Compound & Space group & observed & Method & Remark & Formation energy [eV per atom] \\
\hline
SrHfNbVO$_{8}$ & Cm & - & HSE06 hybrid DFT & - & -2.99 \\
Sr$_{3}$Be$_{3}$SbAs$_{2}$H$_{3}$ & R3 & - & r²SCAN-L & - & -0.78 \\
Ti$_{2}$Au$_{2}$NiCuZn$_{2}$ & P$\bar{4}$m2 & - & HSE06 hybrid DFT & - & -0.28 \\
SnMoS$_{2}$Se$_{2}$ & P$\bar{6}$m2 & - & rSCAN & doubtful: it includes the strain energy of another functional's geometry & -0.42 \\
Ru$_{3}$Al$_{5}$ & Amm2 & - & MACE-MPA-0 (machine-learned potential) & - & -0.43 \\
CsLaS2O8 & P-3m1 & - & BEEF-vdW & - & -2.15 \\
LiSe$_{3}$S$_{5}$ & P1 & - & HSE06+D3(BJ) & - & -0.12 \\
ordered HgS$_{0.25}$Se$_{0.75}$ & Pm & - & r²SCAN-L & - & -0.17 \\
HfNbPtS6 & P3m1 & - & r2SCAN meta-GGA & doubtful: it includes the strain energy of another functional's geometry & -1.14 \\
ordered Sn$_{0.5}$Si$_{2}$Ge$_{1.5}$C & Imm2 & - & PET-MAD-S 1.6 (machine-learned potential) & - & 0.28 \\
hexagonal CoS & - & formation enthalpy -0.418 eV/atom (298 K) & r2SCAN meta-GGA & - & -0.33 \\
ordered Mg$_{0.25}$Zn$_{0.75}$ZrBi & I4mm & - & GGA-PBEsol & - & -0.33 \\
Pd$_{3}$CuNi$_{2}$In$_{6}$ & R$\bar{3}$ & - & GGA-PBEsol & - & -0.22 \\
CaLaIn4 & Imm2 & - & BEEF-vdW & - & -0.42 \\
K$_{2}$PdClBr$_{3}$ & Amm2 & - & DFT-LDA & - & -1.45 \\
SrZn$_{2}$GaGe & Imm2 & - & PET-MAD-S 1.6 (machine-learned potential) & - & -0.44 \\